Simulation summary

CuMn(SeO4)2 (C2/m) by r²SCAN+U → ⟨μ_spin(Cu)⟩ including induced moments 1 Bohr magnetons, ⟨μ_spin(Mn)⟩ including induced moments 5 Bohr magnetons
CsSrCrO4 (P21/m) by r²SCAN+U → ⟨μ_spin(Cr)⟩ including induced moments 1 Bohr magnetons
rhombohedral ZnNiFe₄O₈ (#160) by r²SCAN → ⟨μ_spin(Ni)⟩ including induced moments 1.96 Bohr magnetons
triclinic RbKFeO₃ (#2) by r²SCAN → ⟨μ_spin(Fe)⟩ including induced moments 3.87 Bohr magnetons
rhombohedral Mn₃PS₈ (#166) by r²SCAN+rVV10 (remark: Some of its fitted couplings may be false, so none of these values can be relied on) → ⟨μ_spin(Mn)⟩ including induced moments 2.7 Bohr magnetons
monoclinic Na₂GdIO₆ (#14) by r²SCAN → ⟨μ_spin(Gd)⟩ including induced moments 7 Bohr magnetons
rhombohedral cobalt metagermanate (#148) by r²SCAN+U → ⟨μ_spin(Co)⟩ including induced moments 3 Bohr magnetons
tetragonal Pr₂Fe₂O₃S₂ (#139) by r²SCAN → ⟨μ_spin(Fe)⟩ including induced moments 4 Bohr magnetons
TiCl3 (C2/m) by r²SCAN+U+rVV10 → ⟨μ_spin(Ti)⟩ including induced moments 1 Bohr magnetons
CoSnO3 (R3c) by r²SCAN+U → ⟨μ_spin(Co)⟩ including induced moments 3 Bohr magnetons
tetragonal Ti₂Fe₂Co₂InAl (#115) by r²SCAN → ⟨μ_spin(Fe)⟩ including induced moments 1.51 Bohr magnetons, ⟨μ_spin(Co)⟩ including induced moments 0.69 Bohr magnetons
cubic Ba₂AgIrO₆ (#225) by r²SCAN → ⟨μ_spin(Ag)⟩ including induced moments 0.82 Bohr magnetons, ⟨μ_spin(Ir)⟩ including induced moments 2.68 Bohr magnetons
trigonal AgMgRuF₆ (#163) by r²SCAN → ⟨μ_spin(Ru)⟩ including induced moments 1 Bohr magnetons
monoclinic KTl₂ReBr₈ (#10) by r²SCAN → ⟨μ_spin(Re)⟩ including induced moments 1.99 Bohr magnetons
monoclinic CuCrZrS₄ (#8) by r²SCAN → ⟨μ_spin(Cr)⟩ including induced moments 3 Bohr magnetons
orthorhombic Na₂InVF₈ (#65) by r²SCAN+U → ⟨μ_spin(V)⟩ including induced moments 2 Bohr magnetons
monoclinic Sn₂VBr₆ (#14) by r²SCAN+U+rVV10 → ⟨μ_spin(V)⟩ including induced moments 3 Bohr magnetons
tetragonal Sr₂NiRhO₆ (#87) by r²SCAN+U → ⟨μ_spin(Ni)⟩ including induced moments 2 Bohr magnetons, ⟨μ_spin(Rh)⟩ including induced moments 3 Bohr magnetons
monoclinic TlCoVS₃ (#11) by r²SCAN → ⟨μ_spin(Co)⟩ including induced moments 2.23 Bohr magnetons, ⟨μ_spin(V)⟩ including induced moments 1.66 Bohr magnetons
trigonal Ba₃Cr₂H₁₂ (#164) by r²SCAN → ⟨μ_spin(Cr)⟩ including induced moments 3 Bohr magnetons
orthorhombic Mg₂GaCrN₄ (#31) by r²SCAN → ⟨μ_spin(Cr)⟩ including induced moments 1 Bohr magnetons
tetragonal MnFeCrO₄ (#91) by r²SCAN → ⟨μ_spin(Mn)⟩ including induced moments 4.75 Bohr magnetons, ⟨μ_spin(Fe)⟩ including induced moments 4.72 Bohr magnetons, ⟨μ_spin(Cr)⟩ including induced moments 2.98 Bohr magnetons
quadruple perovskite CeCu₃Mn₄O₁₂ by r²SCAN → ⟨μ_spin(Mn)⟩ including induced moments 2.74 Bohr magnetons
Ca2MnSbO6 (P21/m) by r²SCAN+U → ⟨μ_spin(Mn)⟩ including induced moments 4 Bohr magnetons